Calculations on tetragonal La₂CoTiO₆ in P4/mmm with DFT-PBEsol yield an electronic DOS in a window of about ±0.2 eV centered on the Fermi energy of 0.165 states/eV per atom and a spin polarization P close to the Fermi level of -2.00 %.
Calculations on a free-standing 2D crystal of VReS₄ (+3% uniaxial strain along a shortest lattice vector) with DFT-PBE yield an electron affinity (EA) of 4.70 eV.
Calculations on wurtzite indium arsenide in P6₃mc with PET-MAD-S 1.6 (machine-learned potential) yield an incompressibility of 56 GPa. In experiments on InAs (zincblende, F-43m), the bulk modulus is 57.9 GPa.
With r2SCAN+D4, we obtain for trigonal In₂GaPSb₂ in P3m1 an incompressibility of 54 GPa.
Calculations on tetragonal TiTa₃O₈ in P4/mmm with DFT-PBE (remark: doubtful) yield a net magnetic moment μ of 0.12 μB per atom.
With PET-OMat-S (machine-learned potential), we obtain for monoclinic HfV₃O₈ in Cm a V/N of 12.8 Å3/atom.
Calculations on trigonal VSnSe₄ in P3m1 (at 1.5 GPa) with DFT (LDA) yield an electronic DOS in a window of about ±0.2 eV centered on the Fermi energy of 0.437 states/eV per atom, a spin polarization P close to the Fermi level of 59.22 % and a maximum local spin moment of 1.165 μB.
With SevenNet-0 (machine-learned potential), we obtain for cubic Ca₃BaO in Pm-3m a V/N of 29.3 Å3/atom.
Calculations on orthorhombic TiTaMo₂ in Pmmm with EAM (force field) yield a softest optical mode frequency at q = 0 (negative if unstable) of 112.8 cm-1.
With revTPSS, we obtain for SnZnO2 in P4mm a m_e* of 0.43 m_0.
With DFT-PBEsol, we obtain for rhombohedral Zn₂AsI in R3m a softest optical mode frequency at q = 0 (negative if unstable) of 37.87 cm-1.
Calculations on RuMo3Si8 in Cmmm with PET-OMat-S (machine-learned potential) yield a V/N of 15.3 Å3/atom.